Compound, Symmetry, Theory, Result
tetragonal CaFeBN, P4/nmm, r²SCAN, formation energy -0.76 eV/atom
Rb2Co(H2P2O7)2·2H2O, P-1, r2SCAN+U shifted to the HSE06 gap, refractive index at 589 nm (at 41° from a) 1.52; refractive index at 589 nm (at 49° from b) 1.53; refractive index at 589 nm (at 25° from c) 1.57